| formula | space group | system | method | workfunction [eV] |
|---|---|---|---|---|
| antiperovskite Sr3PbO(110) surface | Pm-3m | top layer half a plane of Sr, then SrPbO | r2SCAN+rVV10 | 1.94 |